Calculated properties

According to r2SCAN on HSE06 geometries, Sc on Al's site in alpha-Al2O3 in R-3c (charge +1, spin 1/2, about C1 symmetry) has a net unpaired spin on all aluminum atoms combined of -0.02 electrons, a net unpaired spin on all oxygen atoms combined of 1.02 electrons and a net unpaired spin on all scandium atoms combined of 0.00 electrons.

According to HSE06, a Ca-for-Al substitution paired with a Hf-for-Al substitution in wurtzite aluminum nitride (-1 charge state, S = 1/2, symmetry close to C1) has a net unpaired spin on all aluminum atoms combined of 0.32 electrons, a net unpaired spin on all calcium atoms combined of 0.05 electrons, a net unpaired spin on all hafnium atoms combined of 0.31 electrons and a net unpaired spin on all nitrogen atoms combined of 0.32 electrons.